First-principles data

At the r²SCAN level, RuMoCN (P63mc) shows a density of states within about 0.2 eV of the Fermi energy of 0.723 states/eV per atom.
According to SCAN, SiSn (Cm) (+1.5% uniaxial deformation along [010]) has a density of states within about 0.2 eV of the Fermi energy of 0.033 states/eV per atom.
According to GGA-PBEsol, HfZr3C3N (R3m) (+1.6% biaxial strain parallel to (11-20)) has a density of states within about 0.2 eV of the Fermi energy of 0.165 states/eV per atom, an E_strain of 10.30 meV atom⁻¹ and an average in-plane normal stress (+ tensile, − compressive) of 8.257 GPa.
At the GGA-PBEsol level, Hf3MoC4 (R-3m) (+1.5% biaxial strain parallel to (0001)) shows a density of states within about 0.2 eV of the Fermi energy of 0.219 states/eV per atom, an E_strain of 8.915 meV atom⁻¹ and an average in-plane normal stress (+ tensile, − compressive) of 8.025 GPa.
According to GGA-PBE, bcc Fe (Im-3m) (+2% biaxial strain in the (001) plane) has a density of states within about 0.2 eV of the Fermi energy of 0.993 states/eV per atom, an average vF of 3.812 10⁵ m/s, a spin polarization near EF of 42.37 %, a maximum spin magnetic moment on a single atom of 2.229 μ_B and an average in-plane normal stress (+ tensile, − compressive) of 5.221 GPa. As measured, unstrained Fe (bcc, Im-3m) has an ordered moment of 2.2 μB (for Fe, 0 K, neutron diffraction).
At the GGA-PBE level, WMoN2 (P-3m1) (at 4 GPa) shows a density of states within about 0.2 eV of the Fermi energy of 0.443 states/eV per atom and an average vF of 7.340 10⁵ m/s.
According to GFN1-xTB (tight binding), SnGe5Si2 (R3m) (+1.5% biaxial strain parallel to (0001)) has a density of states within about 0.2 eV of the Fermi energy of 0.052 states/eV per atom, an E_strain of 4.198 meV atom⁻¹ and an average in-plane normal stress (+ tensile, − compressive) of 1.802 GPa.
According to GGA-PBE, CuIn2Sn2 (C2/c) (-3% uniaxial deformation along [010]) has a density of states within about 0.2 eV of the Fermi energy of 0.406 states/eV per atom.
According to GGA-PBEsol, SnSb (Pmna) (-1% biaxial strain parallel to (001)) (remark: doubtful: the k-mesh, or the interpolation on it, may be too coarse) has a density of states within about 0.2 eV of the Fermi energy of 0.521 states/eV per atom.
At the WC level, Fe3Co3Si2 (R3m) (-1.5% biaxial strain parallel to (0001)) (remark: doubtful) shows a density of states within about 0.2 eV of the Fermi energy of 0.503 states/eV per atom and a spin polarization near EF of -13.72 %.
At the r²SCAN level, Sr2HfRuO6 (C2/m) shows a density of states within about 0.2 eV of the Fermi energy of 0.264 states/eV per atom, a spin polarization near EF of -100 % and a maximum spin magnetic moment on a single atom of 1.477 μ_B.
According to revPBE, Ge2SbGaTe5 (P3m1) has a density of states within about 0.2 eV of the Fermi energy of 0.259 states/eV per atom.
According to GGA-PBEsol, CoFe (Cmmm) has a density of states within about 0.2 eV of the Fermi energy of 0.884 states/eV per atom, a spin polarization near EF of -62.43 % and a maximum spin magnetic moment on a single atom of 2.571 μ_B. Experiment gives CoFe (Pm-3m) an ordered moment of 2.9 μB (for Fe).
According to GGA-PBEsol, NbVC2 (R-3m) has a density of states within about 0.2 eV of the Fermi energy of 0.433 states/eV per atom and an average vF of 4.838 10⁵ m/s.
According to PBE+rVV10L, osbornite (TiN) has a density of states within about 0.2 eV of the Fermi energy of 0.420 states/eV per atom and an average vF of 7.093 10⁵ m/s.
At the rev-vdW-DF2 level, a 2D form of GeSc2Se2Te2 (ε_biax = +1% in plane) shows a density of states within about 0.2 eV of the Fermi energy of 0.280 states/eV per atom, an E_strain of 1.333 meV atom⁻¹ and a mean in-plane 2D stress (positive = tensile) of 1.209 N/m.